r²SCAN+rVV10 predicts that Ta5WN6 [R3] (at 6 GPa) (remark: doubtful) has an average DOS within approximately ±0.4 eV of the Fermi level of 0.353 states/eV per atom.

PBE gives a 2D form of PtSe2 (using the HfSe2 cell parameters) a calculated Eg^dir of 1.420 eV.